H$_3$O⁺-mediated Sn–O bond hydrolysis in Sn(OH)$_3$–OSn(OH)$_3$ (SnO$_2$ cluster model) in aqueous solution, hydrolytic pathway, 1 M etchant, 4 added explicit waters | ωB97M-V/C-PCM//B3LYP-D4 (remark: this method missed its lab check; the change with temperature is unreliable; the metal has fewer neighbors than in many solids, so may react far more easily than its film; the metal may hold too few waters; ωB97M-V's barriers on metals are below measured ones; forms with a further bridge, which can be much lower, were left out) | log10 of the Eyring rate constant per bond (s⁻¹) at 80 °C and 1 M etchant: 4.8 | log10 of the Eyring rate constant per bond (s⁻¹) at 160 °C and 1 M etchant: 6.3
unsaturated bond on a Si atom bonded to three other Si atoms, close to the interface of HfO$_2$ on Si(001), 0.7 Å into the Si from interface 2, the lower (001) face of Si against HfO2, total charge 0, reaction: Si-F + H2O → Si-OH + HF | r2SCAN+rVV10 (remark: one path at one site in one model; an end point may not be fully relaxed; the path dips below its start; the path dips below its end; not checked against measurements) | energy of the final state relative to the initial state: 0.30 eV